DFT results

crystal; space group; case; functional; result
Ba1 Cr2 Hf1 O7; Imma; -; PBEsol; mean atomic volume 11.7 A^3/atom
Zr6CoAlSb; P-62c; -; PBEsol; E_f -0.48 eV atom⁻¹
Si2 W2 Zr1; I4/mmm; using the Co2ZrSi2 cell parameters; PBEsol; calculated band gap 0.00 eV
Si1 Ti1; Cmmm; -1% [001] uniaxial strain; PBE; "mean density of states in a window of roughly ±0.2 eV centred on EF 0.577 states/eV per atom; average Fermi velocity 4.647 10⁵ m/s"